Relaxed structures from a DFT study of Bi on As's site at the As core of the Lomer edge dislocation in GaAs (F-43m)

They can include metastable forms and reference structures, such as a clean host or a free molecule. Learned potentials proposed many of the starting structures, and made any amorphous part.

The defect in the dipole's cell (As279BiGa280, charge +2), relaxed in r2SCAN:
560
Lattice="19.9079 -20.1493 -2.0116 19.9108 20.1493 1.9971 0 0 16.0337" pbc="T T T"
Ga 19.952 -18.001 -0.01
As 22.045 -16.565 -0.012
As 18.081 -16.499 -0.011
Ga 24.437 -12.291 -0.013
Ga 20.45 -12.247 -0.012
Ga 16.555 -12.132 -0.01
Ga 12.635 -11.968 -0.007
As 26.512 -10.894 -0.012
As 22.461 -10.814 -0.013
As 10.617 -10.663 -0.005
As 14.642 -10.668 -0.01
As 18.541 -10.748 -0.011
Ga 8.619 -6.668 -0.001
Ga 12.603 -6.669 -0.01
Ga 16.511 -6.56 -0.01
Ga 20.379 -6.477 -0.011
Ga 24.38 -6.476 -0.013
Ga 28.453 -6.409 -0.028
Ga 32.577 -6.391 -0.006
As 10.615 -5.363 -0.004
As 6.714 -5.223 0
As 14.513 -5.221 -0.007
As 18.366 -5.034 -0.009
As 22.323 -5.027 -0.009
As 26.352 -4.983 -0.012
As 34.713 -5.014 -0.034
As 30.488 -4.891 -0.028
Ga 9.391 -1.243 -0.005
Ga 11.825 -1.246 -0.002
Ga 5.545 -0.824 -0.003
Ga 15.678 -0.824 -0.005
Ga 1.538 -0.741 -0.003
Ga 19.696 -0.742 -0.008
Ga 23.732 -0.697 -0.01
Ga 37.328 -0.699 -0.021
Ga 27.818 -0.615 -0.02
As 19.556 -19.399 1.995
Ga 18.299 -15.085 1.994
Ga 22.262 -15.143 1.993
As 20.335 -13.668 1.992
As 24.35 -13.744 1.991
As 16.482 -13.506 1.995
Ga 18.544 -9.357 1.993
Ga 22.464 -9.37 1.992
Ga 26.502 -9.404 1.993
Ga 10.615 -9.322 1.999
Ga 14.638 -9.324 1.994
As 8.604 -8.009 2.004
As 12.629 -8.01 1.996
As 16.588 -7.927 1.994
As 20.482 -7.898 1.994
As 24.469 -7.933 1.993
As 28.507 -7.887 1.993
Ga 10.605 -4.033 2
Ga 6.832 -3.863 2.005
Ga 14.387 -3.862 1.995
Ga 18.163 -3.625 1.995
Ga 22.122 -3.598 1.995
Ga 34.947 -3.621 1.992
Ga 26.176 -3.531 1.994
Ga 30.321 -3.449 1.993
As 8.783 -2.518 1.997
As 12.437 -2.519 2.006
As 5.112 -2.213 2.002
As 16.114 -2.212 2
As 20.046 -2.145 1.997
As 24.039 -2.115 1.996
As 37.019 -2.118 1.99
As 28.148 -2.025 1.994
Bi 32.759 -2.041 1.99
Ga 8.185 1.904 1.999
Ga 13.036 1.901 2.004
Ga 4.055 2.097 2.001
Ga 17.174 2.092 2.001
Ga 21.194 2.144 1.999
Ga 25.135 2.208 1.998
Ga 35.929 2.228 1.988
Ga 28.8 2.686 1.994
Ga 32.265 2.698 1.992
As 10.614 3.098 2.001
As 6.242 3.46 1.998
As 14.987 3.452 2.005
As 19.098 3.577 2.003
As 23.073 3.637 2
As 26.776 3.938 1.995
As 34.286 3.951 1.99
As 30.527 4.291 1.993
Ga 8.601 7.711 2
Ga 12.631 7.71 2.001
Ga 16.703 7.854 2.002
Ga 20.696 7.89 2.002
Ga 24.59 8.01 1.999
Ga 28.507 8.182 1.994
As 10.616 9.233 2
As 14.627 9.254 2.001
As 18.684 9.323 2.002
As 22.604 9.393 2.001
As 26.5 9.481 1.998
Ga 16.772 13.647 1.982
Ga 24.627 13.586 1.999
Ga 20.762 13.667 1.999
As 18.817 15.117 1.998
As 22.773 15.111 1.998
Ga 19.952 -18 4
As 22.045 -16.565 3.997
As 18.087 -16.491 4.005
Ga 24.437 -12.29 3.996
Ga 20.45 -12.247 3.997
Ga 16.555 -12.132 3.999
Ga 12.635 -11.967 4.002
As 26.513 -10.893 3.998
As 22.461 -10.814 3.996
As 10.616 -10.662 4.004
As 14.643 -10.668 3.998
As 18.541 -10.747 3.998
Ga 8.619 -6.668 4.008
Ga 12.603 -6.669 3.999
Ga 16.511 -6.56 3.998
Ga 20.38 -6.477 3.999
Ga 24.38 -6.475 4
Ga 28.453 -6.409 4.015
Ga 32.577 -6.391 3.993
As 10.615 -5.363 4.005
As 6.713 -5.223 4.008
As 14.513 -5.221 4.001
As 18.367 -5.034 4
As 22.323 -5.027 3.999
As 26.352 -4.982 3.999
As 34.712 -5.014 4.019
As 30.488 -4.891 4.014
Ga 9.391 -1.244 4.004
Ga 11.825 -1.246 4.008
Ga 5.546 -0.824 4.007
Ga 15.678 -0.824 4.004
Ga 1.539 -0.741 4.008
Ga 19.696 -0.743 4.003
Ga 23.731 -0.697 4.003
Ga 37.33 -0.699 4.001
Ga 27.819 -0.617 4.009
As 7.743 0.522 4.002
As 13.483 0.517 4.01
As 3.673 0.695 4.005
As 17.558 0.691 4.006
As 21.59 0.747 4.004
As 25.625 0.822 4.003
As 35.468 0.858 4.017
As 29.288 1.352 4.003
As 31.776 1.4 4.022
Ga 10.615 4.628 4.005
Ga 6.406 4.904 4.003
Ga 14.823 4.899 4.008
Ga 18.879 5 4.006
Ga 22.851 5.051 4.004
Ga 26.682 5.31 3.999
Ga 34.379 5.319 3.997
Ga 30.526 5.59 3.998
As 8.583 6.205 4.005
As 12.649 6.203 4.006
As 16.79 6.398 4.008
As 20.813 6.468 4.007
As 24.667 6.634 4.002
As 28.516 6.85 3.998
As 32.538 6.849 3.995
Ga 10.612 10.737 4.005
Ga 14.641 10.744 4.006
Ga 18.68 10.769 4.006
Ga 22.598 10.786 4.005
Ga 26.502 10.825 4.002
As 16.676 12.208 4.005
As 20.66 12.244 4.004
As 24.551 12.219 4.003
As 12.627 12.259 4.005
Ga 22.977 16.522 4.002
Ga 19.029 16.551 4.002
As 21.1 18.005 4
Ga 33.282 -0.519 4.129
As 19.549 -19.4 6.003
Ga 18.302 -15.081 6.007
Ga 22.262 -15.143 6.001
As 20.337 -13.665 6.003
As 24.35 -13.744 6
As 16.483 -13.503 6.006
Ga 18.544 -9.356 6.002
Ga 22.465 -9.37 6.001
Ga 26.498 -9.41 6.007
Ga 10.614 -9.32 6.007
Ga 14.638 -9.323 6.001
As 8.603 -8.008 6.012
As 12.629 -8.009 6.004
As 16.589 -7.926 6.003
As 20.482 -7.897 6.003
As 24.469 -7.934 6.003
As 28.503 -7.898 6.013
Ga 10.604 -4.033 6.008
Ga 6.828 -3.863 6.014
Ga 14.389 -3.862 6.004
Ga 18.169 -3.625 6.004
Ga 22.139 -3.597 6.003
Ga 26.223 -3.525 6.001
Ga 34.831 -3.519 6.002
Ga 30.517 -3.363 6.002
As 8.781 -2.519 6.006
As 12.438 -2.52 6.015
As 5.106 -2.214 6.01
As 16.118 -2.213 6.008
As 20.056 -2.146 6.006
As 24.064 -2.116 6.005
As 36.99 -2.116 6.002
As 28.222 -2.023 6.006
As 32.834 -2.012 6.042
Ga 8.184 1.904 6.008
Ga 13.036 1.901 6.012
Ga 4.055 2.097 6.01
Ga 17.174 2.092 6.01
Ga 21.193 2.144 6.008
Ga 25.133 2.209 6.007
Ga 35.944 2.236 6.014
Ga 28.794 2.691 6.006
Ga 32.256 2.73 6.017
As 10.614 3.098 6.01
As 6.242 3.46 6.007
As 14.987 3.452 6.013
As 19.097 3.577 6.012
As 23.071 3.638 6.009
As 26.77 3.941 6.006
As 34.291 3.956 6.006
As 30.511 4.308 6.013
Ga 8.601 7.711 6.01
Ga 12.631 7.71 6.01
Ga 16.703 7.854 6.012
Ga 20.696 7.89 6.011
Ga 24.59 8.011 6.006
Ga 28.507 8.182 6.002
As 10.616 9.233 6.01
As 14.627 9.254 6.011
As 18.684 9.323 6.012
As 22.603 9.393 6.009
As 26.5 9.481 6.006
Ga 16.772 13.648 6.027
Ga 24.626 13.587 6.008
Ga 20.761 13.667 6.009
As 18.817 15.117 6.007
As 22.772 15.112 6.006
Ga 19.948 -18 8.007
As 22.042 -16.566 8.004
As 18.076 -16.5 8.006
Ga 24.436 -12.292 8.006
Ga 20.452 -12.243 8.005
Ga 16.556 -12.127 8.007
Ga 12.635 -11.961 8.01
As 26.512 -10.896 8.009
As 22.463 -10.812 8.005
As 10.615 -10.659 8.012
As 14.643 -10.664 8.007
As 18.543 -10.745 8.007
Ga 8.618 -6.668 8.017
Ga 12.604 -6.669 8.008
Ga 16.513 -6.559 8.007
Ga 20.383 -6.476 8.007
Ga 24.388 -6.472 8.006
Ga 28.471 -6.386 8.007
Ga 32.582 -6.384 8.005
As 10.614 -5.363 8.013
As 6.712 -5.223 8.017
As 14.514 -5.221 8.01
As 18.369 -5.034 8.008
As 22.329 -5.026 8.008
As 26.363 -4.977 8.007
As 34.691 -4.98 8.005
As 30.526 -4.859 8.005
Ga 9.39 -1.244 8.012
Ga 11.824 -1.246 8.015
Ga 5.542 -0.825 8.015
Ga 15.679 -0.825 8.012
Ga 1.531 -0.742 8.015
Ga 19.699 -0.743 8.01
Ga 23.738 -0.698 8.009
Ga 37.317 -0.694 8.004
Ga 27.828 -0.616 8.009
Ga 33.233 -0.614 8.028
As 7.74 0.52 8.01
As 13.484 0.516 8.018
As 3.669 0.694 8.013
As 17.56 0.69 8.014
As 21.594 0.746 8.011
As 25.63 0.821 8.01
As 35.431 0.832 8.005
As 29.289 1.352 8.007
As 31.777 1.36 8.005
Ga 10.615 4.627 8.014
Ga 6.406 4.904 8.012
Ga 14.822 4.899 8.016
Ga 18.878 5 8.015
Ga 22.85 5.052 8.013
Ga 26.679 5.313 8.01
Ga 34.378 5.325 8.008
Ga 30.52 5.602 8.015
As 8.583 6.205 8.013
As 12.649 6.203 8.015
As 16.79 6.398 8.017
As 20.812 6.468 8.016
As 24.664 6.636 8.012
As 28.509 6.857 8.012
As 32.536 6.854 8.005
Ga 10.616 10.737 8.015
Ga 14.637 10.744 8.015
Ga 18.685 10.762 8.021
Ga 22.598 10.786 8.014
Ga 26.501 10.827 8.009
As 16.681 12.195 8.026
As 20.66 12.243 8.013
As 24.55 12.221 8.011
As 12.627 12.265 8.014
Ga 19.005 16.549 8.01
Ga 22.967 16.522 8.01
As 21.084 18.003 8.008
As 19.548 -19.4 10.011
Ga 18.301 -15.081 10.004
Ga 22.261 -15.145 10.009
As 20.337 -13.666 10.007
As 24.348 -13.747 10.008
As 16.482 -13.504 10.009
Ga 18.546 -9.355 10.011
Ga 22.467 -9.369 10.01
Ga 26.505 -9.401 10.01
Ga 10.614 -9.32 10.017
Ga 14.638 -9.322 10.011
As 8.603 -8.008 10.021
As 12.629 -8.008 10.013
As 16.59 -7.926 10.012
As 20.484 -7.896 10.011
As 24.473 -7.931 10.011
As 28.514 -7.883 10.01
Ga 10.604 -4.033 10.017
Ga 6.827 -3.862 10.022
Ga 14.39 -3.862 10.012
Ga 18.171 -3.625 10.012
Ga 22.142 -3.597 10.012
Ga 26.23 -3.521 10.011
Ga 34.824 -3.524 10.009
Ga 30.527 -3.365 10.01
As 8.78 -2.519 10.014
As 12.438 -2.52 10.023
As 5.104 -2.214 10.018
As 16.118 -2.213 10.016
As 20.058 -2.146 10.014
As 24.067 -2.116 10.013
As 36.984 -2.115 10.007
As 28.229 -2.021 10.011
As 32.824 -2.023 10.008
Ga 8.183 1.903 10.015
Ga 13.036 1.9 10.02
Ga 4.052 2.095 10.018
Ga 17.175 2.091 10.017
Ga 21.195 2.143 10.015
Ga 25.136 2.207 10.014
Ga 35.927 2.218 10.005
Ga 28.796 2.69 10.01
Ga 32.261 2.696 10.009
As 10.613 3.096 10.018
As 6.24 3.459 10.014
As 14.988 3.451 10.021
As 19.098 3.576 10.02
As 23.073 3.637 10.016
As 26.773 3.94 10.012
As 34.285 3.947 10.007
As 30.526 4.292 10.009
Ga 8.603 7.71 10.018
Ga 12.631 7.709 10.019
Ga 16.702 7.853 10.021
Ga 20.697 7.888 10.021
Ga 24.589 8.012 10.016
Ga 28.502 8.192 10.012
As 10.617 9.233 10.019
As 14.626 9.254 10.02
As 18.685 9.319 10.024
As 22.602 9.394 10.018
As 26.495 9.487 10.015
Ga 24.625 13.587 10.017
Ga 16.758 13.672 10.019
Ga 20.759 13.668 10.017
As 18.814 15.119 10.016
As 22.77 15.112 10.015
Ga 19.951 -18.001 12.014
As 22.044 -16.566 12.013
As 18.087 -16.491 12.007
Ga 24.436 -12.293 12.011
Ga 20.449 -12.247 12.012
Ga 16.555 -12.132 12.014
Ga 12.635 -11.967 12.017
As 26.512 -10.897 12.01
As 22.461 -10.815 12.012
As 10.616 -10.662 12.02
As 14.643 -10.668 12.015
As 18.541 -10.747 12.014
Ga 8.619 -6.668 12.025
Ga 12.604 -6.668 12.016
Ga 16.513 -6.559 12.015
Ga 20.384 -6.476 12.015
Ga 24.388 -6.472 12.015
Ga 28.471 -6.386 12.014
Ga 32.582 -6.384 12.015
As 10.615 -5.362 12.022
As 6.712 -5.222 12.025
As 14.514 -5.221 12.018
As 18.37 -5.034 12.017
As 22.329 -5.026 12.016
As 26.363 -4.977 12.015
As 34.691 -4.98 12.014
As 30.526 -4.859 12.014
Ga 9.39 -1.244 12.021
Ga 11.824 -1.246 12.024
Ga 5.542 -0.824 12.023
Ga 15.679 -0.825 12.02
Ga 1.531 -0.742 12.023
Ga 19.699 -0.743 12.018
Ga 23.738 -0.698 12.017
Ga 37.317 -0.694 12.008
Ga 27.828 -0.616 12.014
Ga 33.234 -0.614 11.989
As 7.74 0.521 12.018
As 13.484 0.516 12.027
As 3.669 0.694 12.021
As 17.56 0.69 12.022
As 21.594 0.746 12.02
As 25.63 0.821 12.018
As 35.431 0.832 12.006
As 29.289 1.352 12.013
As 31.777 1.359 12.013
Ga 10.615 4.626 12.022
Ga 6.406 4.903 12.019
Ga 14.822 4.897 12.024
Ga 18.878 4.999 12.023
Ga 22.852 5.05 12.02
Ga 26.68 5.313 12.016
Ga 34.378 5.324 12.006
Ga 30.52 5.602 12.004
As 8.583 6.203 12.021
As 12.649 6.201 12.023
As 16.79 6.397 12.025
As 20.814 6.465 12.023
As 24.665 6.636 12.019
As 28.51 6.857 12.011
As 32.536 6.853 12.009
Ga 10.618 10.74 12.022
Ga 14.637 10.747 12.022
Ga 18.679 10.771 12.023
Ga 22.597 10.786 12.022
Ga 26.5 10.827 12.022
As 16.673 12.21 12.022
As 20.659 12.244 12.021
As 24.549 12.221 12.022
As 12.629 12.267 12.022
Ga 22.965 16.523 12.019
Ga 19 16.552 12.019
As 21.081 18.003 12.017
As 19.554 -19.399 14.019
Ga 18.299 -15.085 14.018
Ga 22.262 -15.143 14.017
As 20.335 -13.668 14.017
As 24.35 -13.744 14.016
As 16.482 -13.506 14.019
Ga 18.544 -9.357 14.018
Ga 22.464 -9.371 14.016
Ga 26.498 -9.41 14.012
Ga 10.615 -9.322 14.024
Ga 14.638 -9.324 14.019
As 8.604 -8.009 14.029
As 12.629 -8.01 14.021
As 16.588 -7.927 14.02
As 20.481 -7.898 14.019
As 24.469 -7.935 14.017
As 28.503 -7.898 14.007
Ga 10.604 -4.033 14.025
Ga 6.828 -3.862 14.031
Ga 14.389 -3.862 14.021
Ga 18.169 -3.625 14.021
Ga 22.14 -3.597 14.021
Ga 26.224 -3.525 14.02
Ga 34.83 -3.52 14.016
Ga 30.517 -3.363 14.018
As 8.781 -2.518 14.023
As 12.438 -2.52 14.031
As 5.106 -2.214 14.027
As 16.118 -2.213 14.025
As 20.056 -2.146 14.023
As 24.064 -2.115 14.021
As 36.989 -2.116 14.012
As 28.222 -2.023 14.017
As 32.834 -2.013 13.976
Ga 8.184 1.903 14.023
Ga 13.036 1.9 14.029
Ga 4.055 2.096 14.025
Ga 17.174 2.091 14.026
Ga 21.193 2.144 14.023
Ga 25.133 2.208 14.021
Ga 35.944 2.236 13.995
Ga 28.794 2.69 14.015
Ga 32.255 2.73 14
As 10.614 3.097 14.026
As 6.242 3.459 14.023
As 14.987 3.452 14.03
As 19.097 3.576 14.028
As 23.072 3.637 14.025
As 26.771 3.941 14.019
As 34.29 3.955 14.008
As 30.511 4.308 14.006
Ga 8.602 7.71 14.025
Ga 12.631 7.709 14.025
Ga 16.703 7.853 14.028
Ga 20.698 7.888 14.025
Ga 24.591 8.01 14.024
Ga 28.508 8.182 14.02
As 10.617 9.233 14.025
As 14.626 9.253 14.025
As 18.686 9.318 14.023
As 22.604 9.393 14.026
As 26.501 9.48 14.024
Ga 24.624 13.588 14.026
Ga 16.758 13.672 14.024
Ga 20.759 13.668 14.025
As 18.814 15.119 14.023
As 22.769 15.112 14.023
Ga 33.281 -0.516 15.886
As 7.742 0.521 16.027
As 13.483 0.517 16.035
As 3.673 0.695 16.029
As 17.559 0.691 16.031
As 21.591 0.747 16.028
As 25.626 0.823 16.026
As 35.468 0.858 15.993
As 29.289 1.352 16.018
As 31.774 1.4 15.996
Ga 10.615 4.627 16.03
Ga 6.406 4.904 16.028
Ga 14.822 4.899 16.033
Ga 18.879 5 16.031
Ga 22.851 5.051 16.029
Ga 26.682 5.31 16.025
Ga 34.379 5.32 16.016
Ga 30.526 5.59 16.021
As 8.583 6.205 16.029
As 12.649 6.203 16.031
As 16.79 6.398 16.033
As 20.813 6.468 16.032
As 24.667 6.635 16.028
As 28.516 6.85 16.025
As 32.537 6.849 16.019
Ga 10.616 10.736 16.028
Ga 14.637 10.744 16.029
Ga 18.686 10.761 16.025
Ga 22.599 10.786 16.03
Ga 26.502 10.825 16.028
As 16.682 12.194 16.017
As 20.661 12.243 16.028
As 24.552 12.219 16.028
As 12.627 12.265 16.03
Ga 19.004 16.549 16.028
Ga 22.967 16.523 16.028
As 21.083 18.003 16.025
